Computed values

1. film of Mo3Si(111) [Pm-3n] on InSe(0001) [P-6m2]: r2SCAN+rVV10 (remark: this method failed a lab check: work of separation) work of separation 1.35 J m⁻²
2. largely disordered CuLu gate electrode on a-HfO2, interfacial oxygen 4.5 nm⁻²: r2SCAN with HSE06 band edges (remark: a learned potential made the glass; doubtful) EF − Ev at the interface 4.483 eV
3. Mg2Si(110) [Fm-3m]/ZnSiAs2(110) [I-42d] heterojunction: r2SCAN+rVV10 with HSE06 band edges valence band offset of Mg2Si with respect to ZnSiAs2 0.39 eV, conduction band offset of Mg2Si with respect to ZnSiAs2 -0.77 eV
4. Sc2Si2O7(111) (thortveitite type) covered by TiN(001): r2SCAN+rVV10 (remark: this method failed a lab check: a work of adhesion's change between two substrates) work of separation 1.01 J m⁻², adhesion work (no more than twice the surface energy of the metal) 1.01 J m⁻², Young contact angle θY 116 deg
5. film of ScVO4(101) [I41/amd] on Ga2AsP(001) [P-4m2] [zincblende (100)]: r2SCAN+rVV10 work of separation 0.91 J m⁻², shortest film–substrate distance 1.94 Å, interface dipole (ID) -1.11 eV
6. In0.875Ga0.125Sb/Zn0.125Mg0.875Te on In0.875Ga0.125Sb(110): HSE06 + spin-orbit coupling (remark: a layer has next to no gap) valence band offset of In0.875Ga0.125Sb with respect to Zn0.125Mg0.875Te 1.406 eV, theoretical Eg(In0.875Ga0.125Sb) 0.049 eV, theoretical Eg(Zn0.125Mg0.875Te) 2.727 eV
7. film of BN(110) [F-43m] on GeS(100) [Pnma]: r2SCAN+rVV10 work of separation 0.38 J m⁻², shortest film–substrate distance 3.30 Å, interface dipole (ID) 0.10 eV
8. film of NiAl(110) [Pm-3m] on RuSb2(010) [Pnnm]: r2SCAN+rVV10 (remark: this method failed a lab check: work of separation) work of separation 1.67 J m⁻²